Calculated properties

According to HSEsol+SOC, ScTaP2 in R-3m (on the lattice of ScZrP2) has a calculated band gap of 0.00 eV.